## XeC2O4F2 [C2/m], at 3 GPa
HSE06+D3(BJ) results
remark: doubtful
hole mass (harmonic mean over directions): 3.059 m_e